With HSE06 on r2SCAN geometries, we obtain for an O atom (bonded to 1 In, 1 Ga and 1 Zn at 1.82 to 2.17 Å) in low-density a-InGaZnO4 (ρ = 4.75 g/cm³) (non-defective cell, melt-quench realization 5) (remark: such values missed their lab check; a learned potential made the glass) a quadrupole coupling C_Q of ¹⁷O of 4.02 MHz.